We ran r²SCAN on Ru_{W} in α-tungsten (remark: the same calculation in PBEsol missed its lab check) and found that its diagonal component of the isotropic elastic dipole tensor, P_11 = P_22 = P_33 (positive for lattice expansion) is -3.9 eV.

When Zr on Al's site in B2 NiAl (Pm-3m) is calculated with r²SCAN (remark: not checked against measurements), the diagonal component of the isotropic elastic dipole tensor, P_11 = P_22 = P_33 (positive for lattice expansion) is 11.5 eV.

We ran DD-r²SCAN on Cl on C's site in 3C-SiC (F-43m) (in its lowest form at each charge) (remark: not checked against measurements) and found that its isotropic elastic dipole in charge state +1 with the Fermi level at the VBM (positive for lattice expansion) is 15.9 eV.

When interstitial Ag in diamond cubic Si (Fd-3m) (in its lowest form at each charge) is calculated with HSE06, the isotropic elastic dipole in charge state +1 with the Fermi level at the VBM (positive for lattice expansion) is 8.8 eV.

When Ag_{Rh} in face-centered cubic rhodium is calculated with PBEsol (remark: this method missed its lab check), the diagonal component of the isotropic elastic dipole tensor, P_11 = P_22 = P_33 (positive for lattice expansion) is 5.2 eV.

We ran RPBE on Be_{Ni} in cubic NiSi2 (nickel disilicide) (Fm-3m) (remark: not checked against measurements) and found that its diagonal component of the isotropic elastic dipole tensor, P_11 = P_22 = P_33 (positive for lattice expansion) is 0.8 eV.

We ran RPBE on Cd on Ru's site in B2 RuAl (Pm-3m) (remark: not checked against measurements) and found that its diagonal component of the isotropic elastic dipole tensor, P_11 = P_22 = P_33 (positive for lattice expansion) is 8.5 eV.

When Mn_{Ta} in cubic Ta (tantalum) (Im-3m) is calculated with RPBE (remark: the same calculation in PBEsol missed its lab check), the diagonal component of the isotropic elastic dipole tensor, P_11 = P_22 = P_33 (positive for lattice expansion) is -8.8 eV.